With r2SCAN+rVV10, we obtain for a substrate-free TiO2 film (tetragonal rutile, P42/mnm) with (001) orientation and 10 layers of cations (double-sided adsorption, 12 H2O per side per (2×2) cell of 84 Å²) (remark: not checked against measurements; these methods wrongly put other TiO2 phases below rutile) an energy relative to bulk rutile (P42/mnm) and isolated H2O at 0 K of -223.0 meV per cation.